| compound | symmetry | functional | result | experimental value |
|---|---|---|---|---|
| Na3Ge3TaSi2O14 | P1 | DFT-r2SCAN | heat of formation -2.38 eV per atom | - |
| wurtzite boron arsenide | - | DFT-r2SCAN | bulk modulus B0 141 GPa | BAs (cubic, F-43m): bulk modulus = 142 GPa (single crystal) |
| VCr2B4 | Immm | DFT-r2SCAN | calculated density 5.76 g/cc; decomposition energy (negative if stable) 4 meV per atom; cohesive energy 5.78 eV per atom; DOS at the Fermi level 0.60 per eV per atom | - |
| PbSn2Te4 | R-3m | r2SCAN+rVV10 | heat of formation -0.28 eV per atom | - |
| Ta5FeRu6 | Immm | DFT-r2SCAN | shear modulus 98 GPa; tensile modulus 261 GPa | - |
| Cd4ZnTe5 | R3m | r2SCAN+rVV10 | shear modulus 15 GPa; tensile modulus 40 GPa | - |
| BaAgCuSiSe4 | I-4 | DFT-HSE06 | theoretical minimum vertical gap between the valence and conduction bands 2.09 eV; theoretical band gap including spin-orbit coupling 1.58 eV | - |
| GdYGa18B4N24 | P1 | DFT-HSE06 | theoretical band-gap energy 3.41 eV | - |